DFT results

An Au-on-Ga substitution (Au_Ga) in GaAs (charge +1, spin 3/2, about C3v symmetry, nucleus: As with 3 Ga at 2.45 to 2.46 Å and 1 Au at 2.52 Å, 2.52 Å from the atom with the most spin, mean of 3 alike) was studied in PBEsol on HSE06 geometries (remark: the ground state is unsure; not a gapped ground state in this method; rough, as it's sensitive to the k-mesh), where its quadrupole coupling constant e²qQ/h of ⁷⁵As equals 16.3 MHz.